Computed values

* RbKAg$_{2}$Te$_{2}$ (rubidium potassium silver telluride) (P$\bar{3}$m1), $\mathrm{Co_{Ag}}$ center, 1 in every 8 substituted: r2SCAN unit cell dimension a 4.770 Å, lattice parameter c 10.02 Å, average distance from the dopant site to its 3 nearest neighbors 2.642 Å, relative change in volume per atom -0.706 %
* Ti-Co-Zn compound Ti$_{3}$CoZn$_{2}$ (P4/mmm), $\mathrm{Ni_{Co}}$ center, 1 in every 4 substituted: r2SCAN (remark: doubtful: the cells may be in different spin or electronic states, so their differences needn't come from the stated change) unit cell dimension a 3.048 Å, lattice parameter c 9.578 Å, average distance from the dopant site to its 8 nearest neighbors 2.606 Å, relative change in volume per atom 2.635 %
* Hf-Nb-Pd compound HfNbPd, (100) slab, approximately 8 Å thick, indexed in the ordered unit cell, with Ni on the outermost Pd sites: PBEsol calculated bandgap 0.00 eV
* Au-In compound Au$_{4}$In (I4/m), (100)-oriented surface, film thickness 9.9 Å: r²SCAN+D3(BJ) electron work function 4.66 eV
* NaGaAs (sodium gallium arsenide) (C2/m), (001)-oriented surface, film thickness 7.1 Å: HSE06 surface energy γ 0.21 J/m^2
* Al-Mo-W compound Al$_{2}$Mo$_{4}$W (R3m): PBEsol V/N 15.2 Å³ per atom
* Nb-Co-Ru-Al compound Nb$_{2}$CoRuAl (C2/c): PET-OMat-S (machine-learned potential) transverse acoustic velocity v$_{T}$ in polycrystalline form 2.417 km s⁻¹, Debye temperature from elastic constants 325.3 K
* Na$_{2}$MoWIn$_{4}$F$_{12}$ (I4/mmm): r2SCAN (remark: doubtful: two programs disagree under PBEsol) magnetization M 0.10 μB/atom
* Ti-Mo compound Ti$_{4}$Mo$_{3}$ (C2/m), (110)-oriented surface, film thickness 8.0 Å: LDA electron work function 3.54 eV
* Nb-Mo-Al compound Nb$_{6}$Mo$_{5}$Al (Immm), (001)-oriented surface, film thickness 13.6 Å: PET-MAD-S 1.6 (machine-learned potential) surface energy γ 2.84 J/m^2
* Ti-V-W compound TiV$_{4}$W (F$\bar{4}$3m), $\mathrm{Cr_{W}}$ center, 1 in every 4 substituted: MGGAC density of states N(E) averaged over approximately E$_{F}$ ± 0.4 eV 1.450 states/eV per atom
* Ta-Pd-Pt compound Ta$_{6}$PdPt (Pm$\bar{3}$): vdW-DF-cx (remark: doubtful: the average over energy may be far from the value at the Fermi level itself, and can even change the other way) density of states N(E) averaged over approximately E$_{F}$ ± 0.4 eV 0.968 states/eV per atom
* Ta-Pd compound TaPd$_{2}$ (I4/mmm), (001)-oriented surface, film thickness 12.5 Å: LDA electron work function 5.41 eV
* zinc-blende ZnS, $\mathrm{Mn_{Zn}}$ center, 1 in every 16 substituted: HSE06 calculated largest gap near E$_{F}$ 3.118 eV, calculated E$_{gap}$ (HOMO-LUMO) 3.118 eV, M$_{tot}$ per cell 5 Bohr magnetons, maximum local spin moment 4.451 Bohr magnetons; vs measured: undoped ZnS (zincblende, F-43m): band gap = 3.8 eV (direct)
* CdSnP$_{2}$ chalcopyrite, $\mathrm{Ti_{Sn}}$ center, 1 in every 8 substituted: r2SCAN substitution energy E$_{sub}$ -0.98 eV
* Zr-Ru compound Zr$_{5}$Ru (C2/m), (100)-oriented surface, film thickness 5.1 Å: PBEsol electron work function 3.62 eV